{"formula": "Cu12Si3S8", "sg": "Fm-3m", "xc": "HSE06", "calculated bandgap energy [eV]": 1.85}
{"formula": "ZnTaNbO6", "sg": "P42nm", "xc": "HSE06", "calculated bandgap energy [eV]": 4.03}